First-principles data

| Crystal | System | Method | Remark | Result |
|---|---|---|---|---|
| a-In-Zn-O (cation ratio In:Zn = 1:3) | Zn atom (bonded to 4 O at 1.94 to 2.04 Å), melt-quench model no. 2, without defects | DFT (r2SCAN) | such values missed their lab check; a learned potential made the glass | zinc-67 quadrupolar coupling C_Q 14.9 MHz; η_Q 0.50 |
| amorphous InGaZnO4 with a low mass density of 4.75 g cm⁻³ | In atom (bonded to 5 O; to 6 O without the defect; 2.72 Å from the defect) at an O vacancy holding one H (charge +1; as H on metal; the missing O was bonded to 2 In and 1 Ga; nearest metals Ga at 1.8 Å, In at 2.3 Å, In at 2.7 Å, Zn at 3.2 Å and In at 3.5 Å) | LAK on r²SCAN geometries | such values missed their lab check, which had only other elements; a learned potential made the glass | ¹¹⁵In quadrupolar coupling constant C_Q 307 MHz |
| lone iron adatom on suspended monolayer 1H-WSe2 with a tungsten monovacancy | - | rev-vdW-DF2 on r²SCAN+rVV10 geometries | the same calculation in r2SCAN+rVV10 missed its lab check | E_bind at the most favourable binding site, free-atom reference, positive when bound 7.56 eV; ΔE_min (ref. adatom on pristine sheet) -6.03 eV |
| L21 Ni2HfAl | - | RPBE | not checked against measurements | total Fermi surface area, summed over both spins 31.6 Å⁻²; v_F (Fermi-surface average) 4.18 ×10⁵ m/s; N(E_F) 0.721 states/(eV atom) |